r²SCAN run on Sn2HfRuO6 [Fm-3m] finished: magnetization M = 0.20 μB per atom
DFT-LDA run on Mn6ZnGeC2 [P4/mmm], +1% uniaxial strain along [001] finished: magnetization M = 0.71 μB per atom
r²SCAN run on BaVSi3O9 [Cc] finished: magnetization M = 0.07 μB per atom
DFT-LDA run on Mn3Fe3Pb2 [P-6m2] finished: magnetization M = 1.34 μB per atom
GGA-PBEsol run on Mn3SeTe2 [Imm2], on the lattice of Zn3SeTe2 finished: magnetization M = 2.30 μB per atom
GGA-PBE run on Y3Cr7B2 [P63/mmc] finished: magnetization M = 0.01 μB per atom
GGA-PBE run on MnFeNi2 [I-4m2], +3.6% biaxial strain in the (001) plane (remark: not the ground state) finished: magnetization M = 1.78 μB per atom
r²SCAN run on Ba2RuTiO6 [P4/mmm] (remark: doubtful) finished: magnetization M = 0.20 μB per atom
GGA-PBE run on chromic bromide, atomically thin sheet, +1% biaxial strain in its plane finished: magnetization M = 0.75 μB per atom
WC run on NiPd [R-3m] finished: magnetization M = 0.54 μB per atom
GGA-PBE run on CdMn2Te3 [P3m1], +1% uniaxial strain along [0001] finished: magnetization M = 0.00 μB per atom
r²SCAN run on Co2NiCu [Pmm2], -1.2% biaxial strain in the (001) plane finished: magnetization M = 1.06 μB per atom